Computed values

* Fe₂Co₄Zn₂C [I4/mmm]: r²SCAN unscreened intraband plasma energy 3.70 eV, minimum principal-axis bare plasma energy ħω_p,min 3.52 eV, energy of the lowest-lying plasmon 16.17 eV, plasmonic figure of merit −ε′/ε″ at 633 nm 0.14, opaque-surface solar absorptance α_sol 43 %, visible light transmittance of a 10 nm film 27 %
* Hf₇SiO₁₆ [P1̄]: r²SCAN elastic modulus c45 24.5 GPa, elastic modulus c46 5.2 GPa, elastic modulus c56 5.6 GPa
* AgZnF₃ [R3̄]: r²SCAN calculated band gap Eg 1.82 eV
* Nb₂FeGa₃ [P6₃/mmc]: r²SCAN volume per atom 14.8 Å³ per atom